[LAK on r2SCAN geometries] amorphous In-Zn oxide (In:Zn = 5:1), H atom (of a hydroxyl; nearest O at 0.993 and 1.79 Å; its O has In at 2.12 Å (which has 5 O), In at 2.21 Å (6 O)) at interstitial H (charge +1; as a hydroxyl; nearest metals In at 2.6 Å, In at 2.7 Å, In at 2.8 Å, In at 2.9 Å and In at 3.1 Å) (remark: such values missed their lab check, which had only other elements; a learned potential made the glass): quadrupolar coupling C_Q(²H) = 0.212 MHz, quadrupole asymmetry parameter η = 0.07
[LAK on r2SCAN geometries] a-InGaZnO4 obtained at a quenching rate of 270 K ps⁻¹, H atom (neighbours Zn at 1.66 Å (which has 4 O), In at 1.93 Å (5 O); nearest O at 2.39 and 2.48 Å) at an O vacancy with one H 3.0 Å away (charge -1; as H on metal; the missing O was bonded to 1 In, 1 Ga and 1 Zn; the metals nearest to the vacant site are Zn at 1.6 Å, In at 2.0 Å, Ga at 2.5 Å, Zn at 3.1 Å and Zn at 3.5 Å) (remark: such values missed their lab check, which had only other elements; a learned potential made the glass; it may ionize in a larger cell; metals trap two of the electrons, and in HSE06 such forms are almost never as stable as charge +1; includes a lasting rearrangement of the glass): quadrupolar coupling C_Q(²H) = -0.040 MHz, quadrupole asymmetry parameter η = 0.59
[HSE06 on r2SCAN geometries] amorphous gallium zinc oxide with an atomic Ga:Zn ratio of 1:5, H atom (neighbours Zn at 1.62 Å (which has 3 O), Zn at 1.71 Å (3 O); nearest O at 2.53 and 2.73 Å) at interstitial H (charge -1; as H on metal; nearest metals Zn at 1.6 Å, Zn at 1.7 Å, Zn at 2.5 Å, Zn at 3.0 Å and Ga at 3.0 Å) (remark: such values missed their lab check, which had only other elements; a learned potential made the glass; usually not the lowest form at this charge; includes a lasting rearrangement of the glass): quadrupolar coupling C_Q(²H) = 0.062 MHz, quadrupole asymmetry parameter η = 0.51
[LAK on r2SCAN geometries] amorphous indium gallium zinc oxide with an atomic ratio of In:Ga:Zn = 5:1:6, H atom (neighbours Zn at 1.63 Å (which has 3 O), Zn at 1.86 Å (5 O), In at 2.01 Å (5 O), Zn at 2.16 Å (4 O); nearest O at 2.38 and 2.41 Å) at interstitial H (charge -1; as H on metal; nearest metals Zn at 1.6 Å, Zn at 1.9 Å, In at 2.0 Å, Zn at 2.2 Å and In at 3.4 Å) (remark: such values missed their lab check, which had only other elements; a learned potential made the glass; usually not the lowest form at this charge): quadrupolar coupling C_Q(²H) = 0.039 MHz, quadrupole asymmetry parameter η = 0.56
[r2SCAN meta-GGA] amorphous indium gallium oxide with an atomic In:Ga ratio of 3:1, H atom (of a hydroxyl; nearest O at 0.973 and 1.98 Å; its O has Ga at 2.05 Å (which has 6 O), In at 2.15 Å (6 O)) at interstitial H (charge +1; as a hydroxyl; nearest metals Ga at 2.2 Å, In at 2.6 Å, In at 3.0 Å, Ga at 3.1 Å and In at 3.2 Å) (remark: such values missed their lab check, which had only other elements; a learned potential made the glass): quadrupolar coupling C_Q(²H) = 0.274 MHz, quadrupole asymmetry parameter η = 0.07
[HSE06 on r2SCAN geometries] amorphous indium gallium zinc oxide with an atomic ratio of In:Ga:Zn = 3:2:1, H atom (of a hydroxyl; nearest O at 1.019 and 1.57 Å; its O has Ga at 1.96 Å (which has 5 O), Ga at 1.98 Å (3 O), In at 2.42 Å (5 O)) at interstitial H (charge -1; as a hydroxyl; nearest metals Ga at 2.3 Å, In at 2.5 Å, Ga at 2.5 Å, In at 2.6 Å and In at 2.9 Å) (remark: such values missed their lab check, which had only other elements; a learned potential made the glass; metals trap two of the electrons, and in HSE06 such forms are almost never as stable as charge +1; includes a lasting rearrangement of the glass): quadrupolar coupling C_Q(²H) = 0.148 MHz, quadrupole asymmetry parameter η = 0.10
[r2SCAN meta-GGA] amorphous indium gallium zinc oxide with an atomic ratio of In:Ga:Zn = 2:3:1, H atom (neighbours Ga at 1.66 Å (which has 4 O), In at 2.38 Å (5 O); nearest O at 2.56 and 2.57 Å) at an O vacancy holding one H (charge +1; as H on metal; the missing O was bonded to 1 In, 2 Ga and 1 Zn; nearest metals Ga at 2.0 Å, Zn at 2.1 Å, In at 2.3 Å, Ga at 2.4 Å and Ga at 3.4 Å) (remark: such values missed their lab check, which had only other elements; a learned potential made the glass; includes a lasting rearrangement of the glass): quadrupolar coupling C_Q(²H) = 0.061 MHz, quadrupole asymmetry parameter η = 0.13
[LAK on r2SCAN geometries] amorphous indium gallium zinc oxide with an atomic ratio of In:Ga:Zn = 2:1:3, H atom (neighbours In at 1.89 Å (which has 5 O), In at 2.08 Å (4 O); nearest O at 2.67 and 2.73 Å) at an O vacancy holding one H (charge +1; as H on metal; the missing O was bonded to 3 In; nearest metals In at 2.1 Å, In at 2.2 Å, In at 2.6 Å, Ga at 2.7 Å and Ga at 3.2 Å) (remark: such values missed their lab check, which had only other elements; a learned potential made the glass): quadrupolar coupling C_Q(²H) = 0.049 MHz, quadrupole asymmetry parameter η = 0.23